First-principles data

We ran HSE on BN (Fmm2) and found that its calculated 1L band gap is 5.65 eV.
When MoWSe4 (Cmm2, No. 35) is calculated with HSE, the calculated 1L band gap is 1.94 eV.
When Re2TeSeS2 (P-1, No. 2) is calculated with HSE, the calculated 1L band gap is 1.44 eV.
We ran HSE on Rb2H4TeO6 (C2/c, No. 15) and found that its calculated 1L band gap is 4.76 eV.
We ran r²SCAN+rVV10 on CmSI (R-3m, No. 166) and found that its calculated 1L band gap is 2.74 eV, its calculated smallest direct gap of the isolated layer is 2.81 eV and its calculated single-layer band gap including spin-orbit interaction is 2.53 eV.
We ran HSE on NbTa2Se2S4 (Cm, No. 8) and found that its calculated 1L band gap is 0.50 eV.
When C2H3AgN6O2 (P21/c, No. 14) is calculated with r²SCAN+rVV10, the calculated 1L band gap is 2.66 eV.
We ran HSE on MnPS3 (R-3, No. 148) and found that its calculated 1L band gap is 3.12 eV.
When NbSe2 (P-6m2, No. 187) (layer: kind 1 of 3) is calculated with HSE, the calculated 1L band gap is 0.50 eV.
When VBr2 (P-3m1) is calculated with HSE, the calculated 1L band gap is 4.18 eV.
When MnGe3I8 (R-3m) is calculated with r²SCAN+U+rVV10, the calculated 1L band gap is 2.59 eV, the calculated smallest direct gap of the isolated layer is 2.76 eV and the calculated single-layer band gap including spin-orbit interaction is 2.49 eV.
We ran HSE on SiAsSe (Pnna, No. 52) and found that its calculated 1L band gap is 3.00 eV.
We ran HSE on C18H10CuN4O4 (P-1, No. 2) and found that its calculated 1L band gap is 3.16 eV.
When GeNb2Te4 (P21/c, No. 14) is calculated with HSE, the calculated 1L band gap is 0.70 eV.
We ran HSE on PdS2 (C2/m, No. 12) and found that its calculated 1L band gap is 1.93 eV.
We ran HSE on C10H11NO8Zn (P21, No. 4) and found that its calculated 1L band gap is 3.52 eV.
When Bi2Te3 (P-3m1) is calculated with HSE, the calculated 1L band gap is 1.46 eV.
We ran r²SCAN+rVV10 on HfSbTe4 (C2/m) and found that its calculated 1L band gap is 0.00 eV.
When SnPO3F (P21/c, No. 14) is calculated with HSE, the calculated 1L band gap is 5.01 eV.
When Bi2Sn5S8 (P-3m1) is calculated with r²SCAN+rVV10, the calculated 1L band gap is 0.11 eV, the calculated smallest direct gap of the isolated layer is 0.28 eV and the calculated single-layer band gap including spin-orbit interaction is 0.00 eV.
We ran r²SCAN+rVV10 on SiSeS (P21/c, No. 14) and found that its calculated 1L band gap is 3.26 eV and its calculated smallest direct gap of the isolated layer is 3.36 eV.
We ran HSE on NbTe2 (P63/mmc, No. 194) and found that its calculated 1L band gap is 0.41 eV.
When Co2PdTa4S12 (C2/m) is calculated with HSE, the calculated 1L band gap is 0.54 eV.
We ran HSE on Mo(PO4)2 (P-3m1) and found that its calculated 1L band gap is 2.04 eV.
We ran HSE on Cu2P8Se3Br2 (Pbcm) and found that its calculated 1L band gap is 2.42 eV.
When Ge3As2Te6 (R-3m, No. 166) is calculated with HSE, the calculated 1L band gap is 0.46 eV.
We ran r²SCAN+rVV10 on PdSr3Ba (Cmc21, No. 36) and found that its calculated 1L band gap is 0.00 eV.
We ran r²SCAN+rVV10 on InGeTe3 (R-3, No. 148) and found that its calculated 1L band gap is 1.32 eV and its calculated single-layer band gap including spin-orbit interaction is 1.03 eV.
When NbS2Cl2 (C2/m, No. 12) is calculated with HSE, the calculated 1L band gap is 2.72 eV.
We ran r²SCAN+rVV10 on C18H18Cu3N18Na2O6 (P-1) and found that its calculated 1L band gap is 1.04 eV and its calculated smallest vertical gap between same-spin bands of the free-standing layer is 1.13 eV.
We ran HSE on MnS2 (P63mc, No. 186) and found that its calculated 1L band gap is 0.96 eV.
We ran HSE on BiBr3 (C2/m, No. 12) and found that its calculated 1L band gap is 3.78 eV.